{"compound": "amorphous In-Zn-O with In:Zn = 1:3", "system": "In atom (bonded to 6 O at 2.14 to 2.40 Å), defect-free, quenched sample 2", "method": "LAK on r²SCAN geometries", "remark": "such values missed their lab check, which had only other elements; a learned potential made the glass", "¹¹⁵In quadrupolar coupling constant C_Q [MHz]": 134}
{"compound": "the first transition state in the aqueous cleavage of the Si-H bond of SiH(SiH3)2-H (a cluster model of silicon) by HF2⁻", "system": "6 further explicit waters, etchant at 1 mol/L, associative path; at this point: Si-F forms", "method": "ωB97M-V/SMD//B3LYP-D4", "Si-H Wiberg bond order (bond to the leaving group)": 0.94, "q_IAO(central Si) [e]": 0.37, "leaving H atom charge (IAO) [e]": -0.14, "Wiberg index for the partially formed Si-F bond": 0.15}
{"compound": "gaseous CH3", "system": "name: methyl radical", "method": "binary-encounter-Bethe (BEB) theory on Hartree-Fock orbitals with an ωB97M-V threshold", "maximum total EI cross section [Å²]": 3.14}
{"compound": "gas-phase ion-pair dissociation e⁻ + AlF(NH₂) → Al(NH₂)⁺ + F⁻ + e⁻", "method": "ωB97M-V//ωB97X-D3(BJ)", "remark": "not checked against measurements", "thermochemical threshold at 0 K [eV]": 9.88}
{"compound": "clean (110) surface of tungsten", "system": "Cl atom (bonded to 3 W of the surface; one of 2 alike) of reacted WCl5 (split into Cl3W (on W) and 2 × Cl (on W)), coverage 0.88 per nm²", "method": "r²SCAN+rVV10", "remark": "other products may be lower", "d_min(Cl_ads–W_surf) [angstrom]": 2.48, "longest Cl–W(surf) bond length [angstrom]": 2.59, "z coordinate relative to the highest non-hydrogen atom of the slab without adsorbate [angstrom]": 2.0}
{"compound": "bixbyite indium sesquioxide", "system": "Mn_In, charge +1, spin 3/2, on the In site with 6 O at a mean 2.18 Å, about S6 symmetry, nucleus: In with 6 O at 2.11 to 2.22 Å, 3.82 Å from the atom with the most spin, mean of 6 alike", "method": "r²SCAN on HSE06 geometries", "remark": "the isotropic part lacks core polarization", "¹¹⁵In isotropic hyperfine constant [MHz]": 11.9, "b(¹¹⁵In) (A∥ = a + 2b) [MHz]": 0.49}
{"compound": "elementary step *Al(acac)I → *Al(acac) + *I on the Al/Ir termination of IrAl(110)", "system": "acac: acetylacetonate", "method": "harmonic transition-state theory on RPBE//rev-vdW-DF2", "remark": "DFT didn't follow the whole path", "log₁₀ of the forward rate constant k_f (s⁻¹) at 200 °C": 13.0, "log₁₀ of the forward rate constant k_f (s⁻¹) at 300 °C": 13.1, "log₁₀ of the forward rate constant k_f (s⁻¹) at 400 °C": 13.1, "log10 of the reverse rate constant in s⁻¹ at 300 °C, per site at unit coverages": 1.1}
{"compound": "amorphous phase of InGaZnO₄ (270 K/ps quench)", "system": "Zn atom (with a share of the trapped electrons; neighbours O at 1.93, 2.02 and 2.24 Å; nearest metal Zn at 2.42 Å; 3.48 Å from the defect) at interstitial H (charge -1; as a hydroxyl; nearest metals In at 2.7 Å, In at 2.8 Å, Ga at 3.2 Å, In at 3.5 Å and Zn at 3.5 Å)", "method": "r²SCAN", "remark": "such values missed their lab check; a learned potential made the glass; it may ionize in a larger cell; metals trap two of the electrons, and in HSE06 such forms are almost never as stable as charge +1", "QCC C_Q for Zn-67 [MHz]": 24.7, "asymmetry η_Q of the quadrupole coupling tensor": 0.63}
{"compound": "diamond cubic Si", "space_group": "Fd-3m", "system": "vacancy of Si next to interstitial Li, net spin 2 μB at charge -1 and 1 μB at charge -2", "method": "DD-r²SCAN + one-dimensional multiphonon theory with HSE06 coupling", "remark": "the spin is unsure; such values missed their lab check badly, and real capture can be far faster", "σ_n (direct multiphonon, 300 K, q = -1) [cm²]": 1.2e-16}
{"compound": "clean amorphous HfO₂", "system": "reaction Hf(NEtMe)4 → Hf(NEtMe)3* + NEtMe* (Hf(NEtMe)4 = tetrakis(ethylmethylamido)hafnium), 1.19 nm² cell", "method": "HSE06-D3(BJ)//r²SCAN+rVV10", "remark": "not checked against measurements; one patch of a glass that a learned potential made", "reaction energy to the adsorbed products relative to the separated reactants (annealed surface) [eV]": -4.76}
{"compound": "transition state of the gas-phase reaction MoOF4 + SiF(OSiH3)3 → Mo(OSi(OSiH3)3)F5", "system": "singlet path; second reactant: a molecular model of a fluoride; surface modeled: silica", "method": "ωB97X-V", "length of the Si-F bond being cleaved [angstrom]": 1.90, "Mayer bond order of the breaking Si–F bond": 0.51, "length of the forming Mo–F bond [angstrom]": 2.09, "Mayer bond order of the forming Mo-F bond": 0.38, "length of the forming Si–O bond [angstrom]": 1.92, "Mayer bond order of the forming Si-O bond": 0.56}
{"compound": "bare Rh(111)", "system": "surface Rh atom (bonded to 9 Rh, and to C of the adsorbate; 0.1 Å above the adsorbate-free surface's top heavy atom; one of 3 alike) beside reacted Co(CO)3(NO) (split into C2CoNO3 (on Rh) and CO (on Rh)), coverage 1.01 per nm²", "method": "r²SCAN+rVV10", "remark": "other products may be lower", "lower end of the Rh–Rh bond-length range [angstrom]": 2.64, "maximum bond distance r_max(Rh–Rh) [angstrom]": 2.74, "substrate–adsorbate bond distance d(Rh–C) [angstrom]": 2.06}
{"compound": "zirconium oxide", "space_group": "P4₂/nmc", "system": "tetragonal structure, in shear on (010) along [001], other stresses relaxed", "method": "r²SCAN", "strain along the plane normal under 5.7% shear [%]": 0.6, "strain along the plane normal under 6.1% shear [%]": 0.7, "strain along the plane normal under 7% shear [%]": 1.0}
{"compound": "8-formula-unit CaTiO₃ perovskite supercell with 2 Sn substituted for Ti", "system": "one quasi-random cell, stress-free, space group P21, pseudocubic axes a ≤ b ≤ c, single domain at 0 K and fixed strain", "method": "r²SCAN+rVV10 with PBEsol's Born charges and ε∞", "remark": "this method missed its lab check; a very soft mode makes the permittivity uncertain along one axis; functionals disagree over twofold along one direction; r2SCAN+rVV10 overestimates undoped CaTiO3's permittivity", "lowest eigenvalue of ε(0)": 113, "intermediate principal component of the diagonalized static dielectric tensor": 150, "max. principal static k-value": 440}
{"compound": "Si–O bond cleavage in Si(OH)₂F-OSiH₃ (a cluster model of SiO₂) by OH⁻ in aqueous solution", "system": "3 further explicit waters, etchant at 1 mol/L, associative path", "method": "ωB97M-V/C-PCM//B3LYP-D4", "remark": "this method missed its lab check; the change with temperature is unreliable", "log₁₀(k_TST/s⁻¹) per bond (80 °C, [etchant] = 1 M)": 5.8}
{"compound": "gaseous tetrakis(diethylamido)zirconium (Zr(NEt2)4)", "system": "Zr atom (bonded to 4 N), isolated molecule", "method": "PBEsol ΔSCF on r²SCAN+rVV10 geometries", "remark": "its lab check passed, but lacked some of these elements; less sure for a transition metal in a compound", "zirconium 3d5/2 core-electron binding energy shift (ΔCEBE) from Zr bonded to 4 Cl in gaseous ZrCl₄ [eV]": -4.14}